At the ωB97M-V//r2SCAN+rVV10 level, SiH4 adsorbed on AlN(10-10), with one F on each top Al and one H on each top N (not dissociated, surface concentration 1.08E14 cm-2) (remark: not checked against measurements) shows a binding energy to the surface (negative if bound) of -0.33 eV. According to HSE06-D3//r2SCAN+rVV10, SiHCl3 adsorbed on amorphous Si3N4 with 4.3 NH2 and 4.3 NH per nm² (coverage 0.86 per nm², intact) (remark: not checked against measurements; one small patch, and a learned potential made the glass; the surface is metastable, as it has a lower form) has a binding energy to the surface (negative if bound) of -1.04 eV. At the optB88-vdW//rev-vdW-DF2 level, AlCl₃ adsorbed on the Mo (110) facet (remark: the same calculation in rev-vdW-DF2 missed its lab check; some starts fell apart, so it may be short-lived) shows a ΔE_ads (negative for stable adsorption) of -2.43 eV and a formation energy w.r.t. Al(s) + HCl(g) + H2(g) of -5.72 eV. According to RPBE-D3//r2SCAN+rVV10, O adatom on OH/H-terminated GaAs(110) (one OH per top Ga, one H per top As) (adsorbate surface density 0.74 × 10¹⁸ m⁻²) (remark: not checked against measurements; the surface is metastable, as it has a lower form; at best metastable, as a reacted form is lower in r2SCAN+rVV10; a bond of the surface opens) has a binding energy to the surface (negative if bound) of -4.16 eV and an adsorption energy relative to ½ O2 of -1.27 eV. According to RPBE-D3//r2SCAN+rVV10, HCl adsorbed on hydroxylated monoclinic HfO2(-111), with 2.3 terminal OH, 2.3 bridging OH and 2.3 H2O per nm² (coverage 0.76 per nm², intact) (remark: not checked against measurements; at best metastable, as a reacted form is lower in r2SCAN+rVV10) has a binding energy to the surface (negative if bound) of -0.38 eV. At the HSE06-D3//r2SCAN+rVV10 level, AlHMe2 adsorbed on hydroxylated anatase TiO2(001), with 4.7 terminal OH per nm² (not dissociated, surface concentration 0.78E14 cm-2) (remark: not checked against measurements; the real surface's reconstruction is left out; counts from the monomer, though the vapour can be largely dimers; at best metastable, as a reacted form is lower in r2SCAN+rVV10) shows a binding energy to the surface (negative if bound) of -1.77 eV. At the RPBE//rev-vdW-DF2 level, Al(CH3CH(CH2)CH3)2(dmap) adsorbed on Al/Ni-terminated NiAl(110) (dmap: 1-dimethylamino-2-propoxide) (remark: the same calculation in rev-vdW-DF2 missed its lab check) shows a ΔE_ads (negative for stable adsorption) of 0.35 eV and a formation energy (reference states: Al(s), CH4(g), H2O(g), NH3(g), H2(g)) of 11.29 eV. At the rev-vdW-DF2 level, TiCl4 adsorbed on the clean TaC(100) surface (not dissociated, surface concentration 0.78E14 cm-2) (remark: the same calculation in r2SCAN+rVV10 missed its lab check) shows a binding energy to the surface (negative if bound) of -4.24 eV. According to RPA@PBEsol//r2SCAN+rVV10, TiCl4 adsorbed on H-terminated 4H-SiC(0001), with one H on each top Si atom (not dissociated, surface concentration 1.02E14 cm-2) (remark: not checked against measurements) has a binding energy to the surface (negative if bound) of -0.24 eV. At the RPBE//rev-vdW-DF2 level, WBr₅ adsorbed on the W (110) facet (remark: the same calculation in rev-vdW-DF2 missed its lab check; some starts fell apart, so it may be short-lived) shows a ΔE_ads (negative for stable adsorption) of -3.90 eV and a formation energy w.r.t. W(s) + HBr(g) + H2(g) of -4.66 eV. At the RPBE//rev-vdW-DF2 level, CO* on Al-terminated θ-CuAl2(001) (remark: the same calculation in rev-vdW-DF2 missed its lab check) shows a ΔE_ads (negative for stable adsorption) of -0.22 eV and a formation energy E_f with respect to gaseous CH4, H2O and H2 of 2.50 eV. According to ωB97M-V//r2SCAN+rVV10, PH3 adsorbate on a hydroxylated α-Al2O3(0001) surface with a bridging OH coverage of 15.3 per nm² (not dissociated, surface concentration 0.73E14 cm-2) (remark: not checked against measurements) has a binding energy to the surface (negative if bound) of -0.33 eV. According to rev-vdW-DF2, isobutene adsorbed on bare Cu(111) (not dissociated, surface concentration 1.14E14 cm-2) (remark: the same calculation in r2SCAN+rVV10 missed its lab check) has a binding energy to the surface (negative if bound) of -0.52 eV. At the r2SCAN+rVV10 level, C2H6 on the 2×1 reconstructed Si(100) surface terminated by one H per dimer atom (not dissociated, surface concentration 0.85E14 cm-2) (remark: not checked against measurements) shows a binding energy to the surface (negative if bound) of -0.18 eV. At the rev-vdW-DF2//r2SCAN+rVV10 level, HCl adsorbed on Ge(100)-(2×1), with one SH and one H on each dimer, and every SH on the same side of the row (coverage 0.78 per nm², intact) (remark: not checked against measurements) shows a binding energy to the surface (negative if bound) of -0.33 eV. According to RPBE//rev-vdW-DF2, MoBr3/Mo3Si(110) (Si-terminated) (remark: the same calculation in rev-vdW-DF2 missed its lab check) has a ΔE_ads (negative for stable adsorption) of -2.78 eV and a formation energy w.r.t. Mo(s) + HBr(g) + H2(g) of -2.43 eV.